{"compound": "amorphous MoO₃ with 4.1 OH/nm² (model of the native oxide on Mo)", "system": "reaction Ru(tmm)(CO)3 → Ru(tmm)(CO)2* + CO (Ru(tmm)(CO)3 = tricarbonyl(trimethylenemethane)ruthenium) at a full inhibitor layer of (dimethylamino)trimethylsilane (bound by SiMe3(NMe2) + H* → SiC3H9* + C2H7N; 2.7 per nm²), 1.46 nm² slab cell, gas phase at 10 Pa", "method": "transition-state theory on optB88-vdW//r²SCAN+rVV10", "remark": "not checked against measurements; one patch of a glass that a learned potential made; with estimated vibrations", "k_B T² d ln k/dT for the reaction from the adsorbed state at 250 °C [eV]": 1.93, "log10 of the first-order rate constant for reaction of the adsorbed species, in s⁻¹, at 250 °C": -5.1, "base-10 logarithm of the reverse rate coefficient in s⁻¹ at 250 °C": 10.5, "Arrhenius activation energy of the gaseous product's desorption step, 250 °C [eV]": 0.25, "log10 of the desorption rate constant of the gaseous product in s⁻¹ at 250 °C": 11.5, "log10 of the reactive sticking probability at 250 °C": -17.2}